{"compound": "distorted form of the adsorbate-free c-TaN(100) surface", "system": "surface Ta atom (bonded to 5 N, and to C of the adsorbate; 0.5 Å below the adsorbate-free surface's top heavy atom; one of 4 alike) beside intact adsorbed MgCp2, 0.65 nm⁻² coverage", "method": "r2SCAN ΔSCF on r2SCAN+rVV10 geometries", "remark": "its lab check passed, but had no case like this; the thin slab distorts; the surface is metastable, as it has a lower form; partly dissociated, with a bond stretched by over 18%; the slab is probably too thin, so it may be 0.4 eV off", "Ta 4f7/2 binding energy shift relative to the substrate peak [eV]": -0.27, "initial-state contribution to the substrate-referenced tantalum 4f7/2 binding-energy shift [eV]": -0.40, "ΔBE_final(Ta 4f7/2) vs. substrate peak [eV]": 0.13}